Computed values

With LAK on r²SCAN geometries, we obtain for an O atom (bonded to 4 In at 2.12 to 2.20 Å) in amorphous In-Ga-Zn oxide (In:Ga:Zn = 10:1:1) (defect-free, quenched sample 7) (remark: such values missed their lab check; a learned potential made the glass; the sign means little, as η is near 1) a C_Q (e²qQ/h) of ¹⁷O of -1.58 MHz.
Calculations on SiH4 adsorbed on Si-terminated tetragonal MoSi2(112) precovered with 8.1 Cl per nm² (1.24 nm² cell) with rev-vdW-DF2 (remark: the surface itself rearranges; the layer has a lower arrangement that the search missed; may include a further rebuilding of the surface) yield a maximum Si-H bond length within the adsorbate of 1.50 Å.
Calculations on CeO2 (space group Fm-3m) (fluorite-type structure, in shear on (001) along [100], other stresses relaxed) with r2SCAN yield an initial shear modulus of 55 GPa.
With harmonic transition-state theory on optB88-vdW//rev-vdW-DF2, we obtain for Al(CH3)2Cl* dissociating to Al(CH3)2* + Cl* on Al/Ni-terminated NiAl(110) at 1.2 iPr-dad/nm² (1.64 nm² cell, iPr-dad: 1,4-diisopropyl-1,4-diazabutadiene) (remark: the same calculation in rev-vdW-DF2 missed its lab check on clean surfaces' barriers; the saddle has no imaginary mode on a rigid slab; may be too fast, as any rise to the separated fragments isn't counted) a log10(k_1/s⁻¹), forward step, T = 200 °C of 10.9, a log10(k_1/s⁻¹), forward step, T = 300 °C of 11.3, a log10(k_1/s⁻¹), forward step, T = 400 °C of 11.5 and a base-10 logarithm of the reaction probability per incident gas molecule at 300 °C, if not blocked by the layer of 0.0.
Calculations on a hydrogen interstitial complexed with scandium replacing zirconium in monoclinic ZrO2 (space group No. 14) (charge -1, spin 1/2, about C1 symmetry, nucleus: Sc with 7 O at 2.09 to 2.23 Å and 1 H at 2.27 Å, part of the defect, 4.18 Å from the atom with the most spin) with PBEsol on HSE06 geometries (remark: this charge is never the stable one) yield a net spin within the atom's Voronoi cell of 0.007 electrons.
With HSE06, we obtain for a Si dangling bond (two O neighbors and one Si neighbor) near the interface between SiO2 and Si0.75Ge0.25(110) pseudomorphically strained to Si (1.4 Å into the amorphous SiO2 from interface 1, total charge 0, reaction: Si-H + NH3 → Si-NH2 + H2) (remark: one path at one site in one model; an end point may not be fully relaxed; the path dips below its start; not checked against measurements) an initial-state energy E_IS referenced to the isolated neutral passivated dangling bond and NH3(g) of 0.49 eV.
Calculations on vacancy-compensated La-doped zinc-blende ZnO (La on 8.33% and vacancies on 4.17% of cation sites) (no applied stress, one SQS realization with cell contents Zn42La4O48) with HSE06 on r²SCAN+rVV10 geometries (remark: this method missed its lab check) yield a calculated band gap (counting any defect levels) of 2.78 eV.
With HSE06 on r²SCAN+rVV10 geometries, we obtain for antipolar orthorhombic (Pbca) Hf0.5Zr0.5O2 with Al on 12.5% of the cation sites and compensating vacancies on 3.12% of the O sites (clamped to the polar phase's (001) plane at 0% biaxial strain, in its own lowest orientation, one quasi-random Hf14Zr14Al4O62 cell) (remark: not checked against measurements; a more distorted form of the stress-free polar phase is lower) an energy above the polar Pca2_1 film of 7.4 meV per formula unit.
With r²SCAN molecular dynamics, we obtain for one impact of a neutral 50 eV Ar atom on HfO2(-111) (monoclinic, clean surface) (75° off-normal incidence, trajectory 1.67 Å from Hf 0.9 Å beneath the top and 1.94 Å from O 0.4 Å beneath the top, 0 K substrate, depths referenced to the uppermost host atom, positive downward, negative above it) (remark: one trajectory, not a mean) a kinetic energy of the substrate at t = 25.9 fs of 0.01 eV, a kinetic energy of the substrate at t = 30.1 fs of 0.00 eV, a kinetic energy of the substrate at t = 55.3 fs of 0.23 eV, a kinetic energy of the substrate at t = 61.4 fs of 0.53 eV, a kinetic energy of the substrate at t = 77.2 fs of 1.53 eV and a kinetic energy of the substrate at t = 107.4 fs of 1.30 eV.
Calculations on a gallium vacancy complexed with hafnium replacing indium in InGaZnO4 (space group No. 10) (with an ordered cation distribution, In sublattice site surrounded by 6 O at 2.19 Å on average, net spin moment 2 μB when the charge is 0 and 1 μB when it is -1) with HISS (remark: one charge is never the lowest (negative U); such values missed their lab check) yield a Franck–Condon relaxation energy in charge state 0 after a vertical transition from charge state -1 of 1.19 eV, a Huang–Rhys S of the final charge state 0 after a vertical transition at the geometry of charge state -1 of 41, a ħω_eff, charge state q = 0, along the 0/-1 configuration coordinate of 25 meV, a Franck–Condon relaxation energy in charge state -1 after a vertical transition from charge state 0 of 1.43 eV, a Huang–Rhys S of the final charge state -1 after a vertical transition at the geometry of charge state 0 of 44 and a ħω_eff, charge state q = -1, along the 0/-1 configuration coordinate of 29 meV.
With r2SCAN, we obtain for R3m-structured InGaZnO4 with 7.7×10²⁰ Sn atoms per cubic centimeter in place of 6.25% of its Zn atoms (non-SOC calculation, crystal with distinct Ga and Zn layers, ordered array of charge-neutral dopants, undoped lattice constants from r2SCAN) (remark: the same calculation in HSE06 missed its lab check; the Fermi level is uncertain) a Fermi energy referenced to the VBM of 3.047 eV and an absorption-edge blueshift of 1.325 eV.
Calculations on CH2* on CH2CHCH2-precovered Rh(111), 3.0 CH2CHCH2 nm⁻² (cell cross-section 1.01 nm^2) with r²SCAN+rVV10//rev-vdW-DF2 (remark: the same calculation in rev-vdW-DF2 missed its lab check on clean surfaces; the slab's lower magnetic state isn't used) yield an energy of formation from CH4(g) and H2(g) of 0.74 eV and an adsorption energy relative to that on the clean surface (positive = destabilized) of 0.12 eV.
Calculations on an O atom (bonded to 3 Ga; 2.86 Å from the defect) at an O vacancy with one H 2.3 Å away (charge -1; as H on metal; the missing O was bonded to 3 Ga; the metals nearest to the vacant site are Ga at 1.0 Å, Ga at 1.7 Å, Ga at 3.0 Å, Ga at 3.5 Å and Ga at 3.6 Å) in Ga2O3 with an amorphous structure with LAK on r²SCAN geometries (remark: such values missed their lab check; a learned potential made the glass; metals trap two of the electrons; includes a lasting rearrangement of the glass) yield a C_Q (e²qQ/h) of ¹⁷O of 5.00 MHz.
Calculations on a SiHCl2 adsorbate on Si-terminated Mo3Si(110) bearing 7.4 Br atoms nm⁻² (cell cross-section 1.35 nm^2) with rev-vdW-DF2 (remark: an adsorbed state may be short-lived) yield a net Bader charge of the adsorbate of -0.28 e, a work function change upon adsorption, ΔΦ of 0.32 eV and a highest harmonic vibrational frequency of the adsorbate of 2173 1/cm.
Calculations on TaBr5(ads) → TaBr4(ads) + Br(ads) on Al-terminated Al3Ta(110), CH3CH(CH2)CH3-precovered at 3.6 nm⁻² (cell cross-section 1.4 nm^2) with harmonic transition-state theory on RPBE//rev-vdW-DF2 (remark: the layer rearranges into a higher form than its reference, and a lower one may exist; may be too fast, as any rise to the separated fragments isn't counted; the reactant is unbound in this method, so this means little) yield a log10(k_1/s⁻¹), forward step, T = 200 °C of 5.4, a log10(k_1/s⁻¹), forward step, T = 300 °C of 6.7 and a log10(k_1/s⁻¹), forward step, T = 400 °C of 7.6.
With r2SCAN, we obtain for an O atom (bonded to 1 In and 2 Ga; 2.94 Å from the defect) at an O vacancy holding one H (charge -1; as H on metal; the missing O was bonded to 1 In and 2 Ga; nearest metals Ga at 1.5 Å, In at 1.6 Å, Ga at 2.3 Å, Ga at 3.3 Å and In at 3.4 Å) in amorphous In-Ga-O with In:Ga = 1:2 (remark: not checked against measurements; a learned potential made the glass; metals trap two of the electrons, and in HSE06 such forms are almost never as stable as charge +1; without the cell's charged background, about 0.2 eV higher per unit of positive charge; with the core hole its sign may differ) an initial-state oxygen 1s core-electron binding energy minus its mean value in the film without defects of 0.74 eV and an O 1s binding energy shift in the initial-state approximation, relative to the same atom without the defect of 0.19 eV.
Calculations on the splitting of surface-bound SiI3OCH3 into adsorbed SiI2OCH3 and one iodine adatom on the silicon-terminated (10-12) face of NbSi2 precovered with 11.7 oxygen atoms per square nanometer (cell cross-section 1.53 nm^2) with r²SCAN+rVV10//rev-vdW-DF2 (remark: the same calculation in rev-vdW-DF2 missed its lab check on clean surfaces' barriers; the surface itself rearranges; the layer rearranges into a lower form than its reference; the layer rearranges into a higher form than its reference, and a lower one may exist; the layer has a lower arrangement that the search missed; may include a further rebuilding of the surface) yield an E_TS − E(separately adsorbed products) of 2.32 eV.
Calculations on diffusion of the interstitial H along the coincidence interface of C54 TiSi2(001) with Si-terminated 3C-SiC(111) (lattice-matched with 3:7 surface cells at a relative rotation of 10.7°, SiC lattice strained 1.6% and 1%, lattice parameters ordered a < b < c) with PBEsol (remark: the same calculation in r2SCAN missed its lab check; an idealized interface) yield a [110] migration barrier of 0.82 eV, an in-plane diffusion barrier normal to [110] of 0.82 eV, a migration barrier along the easiest direction, referenced to bulk of 0.38 eV and a migration barrier in the easiest direction minus the bulk's, plus the segregation energy of 0.08 eV.
Calculations on an O atom (in C3H11AlNO3; bonded to O and Al; accepting an H bond from O) of the adsorbed product of the step O-AlH2(NMe3)* + O3 → O-AlH(NMe3)(OOOH)* (earlier: AlH3(NMe3) binds at O-H and loses H as H2) on α-cristobalite SiO2 (101) with silanol number α_OH = 4.9 nm⁻² (single silanols) (surface concentration Γ = 0.61 nm⁻²) with HSE06 ΔSCF on r²SCAN+rVV10 geometries (remark: not checked against measurements; the product may have lower forms; less sure, as electrons probably drifted into a level that the hole pulls down) yield a chemical shift ΔE_b of the oxygen 1s binding energy relative to oxygen bonded to oxygen in O3 vapour of -2.74 eV.
Calculations on an Al atom (bonded to 3 H and N, and to 3 Ru of the surface) of intact adsorbed AlH3(NMe3) on Ru(0001) with 1 ML of H in fcc sites (surface concentration Γ = 0.99 nm⁻²) with r²SCAN on r²SCAN+rVV10 geometries yield a ground-state partial charge on Al from Bader analysis of 2.18 e, a final-state Bader charge of Al, including the core-hole charge of 1.66 e and a ΔN_Bader of the adsorbate (core-hole state minus ground state, overestimates charge transfer) of 1.15.
Calculations on HfSi thermal ALD on HfSi(210), Si-terminated (axes b < c < a), dosing Hf(N(CH3)2)4, then Si2Cl6, then H2 (doses: 10 Pa for 2 s then 100 Pa for 10 s then 100 Pa for 10 s, with 5 s purges) with a mean-field microkinetic model on r²SCAN+rVV10//rev-vdW-DF2 (worse than guessing on published processes) (remark: this model missed its lab check; growth from the precursor alone may be false; the model has no sink for the precursor's carbon, so any that stays limits growth; saturation is unsure, as dense layers rebuild the surface; self-limited growth, with solid HfN favoured) yield a net GPC (Hf, 400 °C) of 2.3 atoms/nm² and a net GPC (Si, 400 °C) of 1.7 atoms/nm².
Calculations on H* release from Mo((CH3)3CN)2(N(CH3)2)2* to form Mo((CH3)3CN)2(CH3NCH2)(N(CH3)2)* on Mo(321) bearing a coadsorbed O layer of 7.8 atoms per nm² (cell cross-section 1.67 nm^2) with harmonic transition-state theory on rev-vdW-DF2 (remark: this method missed its lab check on clean surfaces' barriers; the layer rearranges into a higher form than its reference, and a lower one may exist; it may split as it lands; may be too fast, as any rise to the separated fragments isn't counted) yield a log10(k_1/s⁻¹), forward step, T = 200 °C of 6.1, a log10(k_1/s⁻¹), forward step, T = 300 °C of 7.4 and a log10(k_1/s⁻¹), forward step, T = 400 °C of 8.3.
Calculations on the reaction of adsorbed N,N'-dimethylacetamidinate with adsorbed CH3OH to give adsorbed N,N'-dimethylacetamidine and adsorbed CH3O on Co(0001) (HMe-amd: N,N'-dimethylacetamidine, Me-amd: N,N'-dimethylacetamidinate) with harmonic transition-state theory on r²SCAN+rVV10//rev-vdW-DF2 (remark: the same calculation in rev-vdW-DF2 missed its lab check on barriers) yield a base-10 logarithm of the per-site forward rate constant in s⁻¹ at 200 °C and unit coverages of 10.8, a base-10 logarithm of the per-site forward rate constant in s⁻¹ at 300 °C and unit coverages of 10.9, a base-10 logarithm of the per-site forward rate constant in s⁻¹ at 400 °C and unit coverages of 11.0 and a log10 of the reverse rate constant in s⁻¹ at 300 °C, per site at unit coverages of 8.3.
With RPBE//r²SCAN+rVV10, we obtain for the reaction Ge-H* + GaMe3 → Ge-GaMe2* + CH4 (ligand exchange on a hydrogen-ended surface) on H-passivated Ge(100)-(2×1), each dimer atom bonded to one H (periodic surface cell, 1.28 nm²) (remark: not checked against measurements) a ΔE‡ (from the adsorbed state) of 0.90 eV, an E_TS relative to separated reactants of 1.26 eV, a backward barrier from the adsorbed products of 1.91 eV and a maximum uphill energy along the full pathway through desorption, from any state to any later one of 1.26 eV.
Calculations on a C atom (in C3H7O; bonded to H, O and 2 C) of reacted iPrOH (split into C3H7O (on Ga) and H (on N)) on bare GaN(10-10) surface (surface concentration Γ = 1.01 nm⁻²) with HSE06 ΔSCF on r²SCAN+rVV10 geometries (remark: not checked against measurements; other products may be lower) yield a ΔBE(C 1s) vs. gas-phase iPrOH C bonded to H, O and 2 C of -1.75 eV.
Calculations on substitutional tungsten in Nb (space group No. 229) with RPBE (remark: the same calculation in PBEsol missed its lab check) yield a trace of the relaxation volume tensor of -2.6 Å3, a biaxial strain coefficient of the formation energy, (110) plane, tensile strain positive of 14 meV/% and a dE_f/dε (uniaxial stress ∥ [100], tensile ε > 0) of 8 meV/%.
With PBE0-D3(BJ)/SMD//B3LYP-D4, we obtain for HF attack on an AlCl2(H2O)-PH2 cluster representing AlP with Al–P bond rupture in aqueous medium (3 additional explicit water molecules, 1 M etchant, pathway in which the metal first binds the incoming group) (remark: this method missed its lab check; the metal has fewer neighbors than in many solids, so may react far more easily than its film; the metal may hold too few waters; ωB97M-V's barriers on metals are below measured ones) a Δ‡G at 25 °C (greatest increase from the reactants or any preceding local minimum) of 55.3 kJ/mol and a log10 of the reaction rate per bond in 1/s from the Eyring equation at 25 °C with 1 M etchant of 3.1.
With rev-vdW-DF2, we obtain for the elementary step Si3H8* → SiH3SiH2SiH2* + H* on δ-phase Ni2Si(100) in the b < a < c axis setting (Ni termination) with Si pre-adsorbed at 13.4 per nm² (cell cross-section 1.05 nm^2) (remark: not checked against measurements; the surface itself rearranges) a reaction energy at infinite separation of the adsorbed species of -1.34 eV.
With r²SCAN-D4//ωB97X-D3(BJ), we obtain for the gas-phase oxidative addition RhCl3 + N2H4 → Rh(NH2)2Cl3 (remark: the same calculation in ωB97M-V missed its lab check on transition metals' reaction enthalpies; a ground state's spin is unsure) an enthalpy change of the reaction at 298 K of -219.4 kJ/mol.
Calculations on a 6-atom Pd cluster on monolayer MoSe2 (lowest form found, unreacted with the surface) with r²SCAN+rVV10 (remark: this method missed its lab check; this method wrongly makes the bulk metal magnetic) yield an E/atom above the bulk metal of 1.61 eV.
Calculations on substitutional tin complexed with substitutional magnesium in diamond (C) (charge +2, spin 1, about C3v symmetry, nucleus: C with 4 C at 1.53 to 1.55 Å, 2.37 Å from the atom with the most spin, mean of 3 alike) with DD-PBE0 on HSE06 geometries (remark: probably depends on the cell's size) yield a ¹³C Fermi contact term a of 4.86 MHz, a b(¹³C) (where A∥ = a + 2b) of 1.58 MHz and a net spin within the atom's Voronoi cell of 0.021 electrons.
With HSE06, we obtain for magnesium replacing boron complexed with beryllium replacing boron in c-BN (charge -1, spin 1/2, about Cs symmetry, nucleus: N with 3 B at 1.50 to 1.52 Å and 1 Mg at 1.85 Å, 2.96 Å from the atom with the most spin) a nitrogen-14 hyperfine interaction tensor eigenvalue closest to zero of -0.14 MHz, a ¹⁴N principal hyperfine coupling constant (middle by magnitude) of -0.15 MHz, a ¹⁴N hyperfine A-tensor eigenvalue with the largest absolute value of 6.00 MHz and a core spin-polarisation contribution to the ¹⁴N Fermi contact term of -1.91 MHz.